Crystal, Space group, Case, Functional, Remark, Result
cubic GaP, -, "Cu_Ga, charge 0, spin 1, about C3v symmetry, nucleus: P with 4 Ga at 2.36 to 2.38 Å, 5.92 Å from the atom with the most spin, mean of 6 alike", hybrid DFT (HSE06), sensitive to the k-mesh; the isotropic part lacks core polarization, isotropic ³¹P hyperfine coupling constant 11.5 MHz; ³¹P dipolar HFC A_dip (A∥ = A_iso + 2A_dip) 8.08 MHz
hydroxylated m-HfO2(001) at a bridging OH coverage of 7.6 nm⁻², -, "O atom (in Cl2HHfO; bonded to H and Hf, and to Hf of the surface) of the adsorbed product of the step O-HfCl3* + H2O → O-HfCl2(OH)* + HCl (earlier: HfCl4 binds at O-H and loses Cl as HCl), surface coverage 0.95 nm⁻²", PBEsol ΔSCF on r²SCAN+rVV10 geometries, "its lab check passed, but had no case like this; the product may have lower forms", "EB(O 1s) (adsorbate-free surface E_vac = 0, calibrated to one experimental line) 537.20 eV; O 1s binding energy shift relative to the substrate peak 1.79 eV"
wurtzite GaN, P63mc, "F on N's site next to Mn on Ga's site, net spin 4 μB at charge 0 and 5 μB at charge -1", HISS, one charge is never the lowest (negative U); may be a broken-symmetry spin state; it has rearranged away from the named sites; such values missed their lab check, FWHM at 0 K of the luminescence from hole capture by a centre of charge -1 0.46 eV
low-k organosilicate glass (SiCOH) with a 1:1 CH3:Si ratio (Si22C22O33H66 supercell), -, "one Cl2 molecule, at the minimum-energy site of one simulation cell, centre 2.36 Å from the closest atom of the guest-free glass, closest contact Cl···H = 2.66 Å", rev-vdW-DF2 on r²SCAN+rVV10 geometries, "not checked against measurements; the glass is a bond-switching model; for the intact gas, which may also react with the glass", "solution energy (relative to the free gas, negative if bound) -0.49 eV"